crystal; symmetry; case; functional; result
CaMg4Sn2; P4_2/mnm, no. 136; -; r²SCAN; net spin moment 0.0 μ_B/atom
PSbTh2; R-3m, no. 166; (10-14) facet; GGA-PBEsol; workfunction 3.3 eV
CuPd6Pt3; P2_1/m, no. 11; -; r²SCAN; "G 57 GPa; modulus of elasticity in tension 157 GPa"
Al3Hf2Zn; P6_3/mmc, no. 194; (0001) facet; r²SCAN; surface energy 1.8 J/m2
Ge3PtSr; I4mm, no. 107; (101) facet; r²SCAN; surface energy 0.9 J/m2
gallium tantalate; Pnc2, no. 30; platinum on the gallium site (Pt_Ga); the study of a defect (r2SCAN, against HSE06's band edges); formation energy of the defect with the Fermi level at mid-gap, under growth conditions that favour it 0.89 eV
Li2Mg2O11Si4; P-1, no. 2; -; r2SCAN+U, scaled to measurement; Mn²⁺ emission energy (r2SCAN+U) 1.82 eV
o-CsCu5S3; -; -; r2SCAN+rVV10; "crystallographic density Dx 5.55 g/cm3; energy relative to the most stable decomposition products 0 meV per atom; atomisation energy per atom 3.89 eV per atom"
CoCu3La4; Pm, no. 6; -; r2SCAN+rVV10; "G 12 GPa; modulus of elasticity in tension 34 GPa"
EuGa3Ir; Pm-3m, no. 221; -; r²SCAN; "crystallographic density Dx 10.17 g/cm3; energy relative to the most stable decomposition products 49 meV per atom; atomisation energy per atom 4.19 eV per atom; density of states at the Fermi level 0.48 per eV per atom"
AgPS3; C2/m, no. 12; -; r2SCAN+rVV10; enthalpy of formation -0.2 eV per atom
Ba16GeHf3O48Ti12; I4mm, no. 107; -; HSE06; "calculated Eg (with SOC) 3.64 eV; crystallographic density Dx 6.59 g/cm3; energy relative to the most stable decomposition products 19 meV per atom"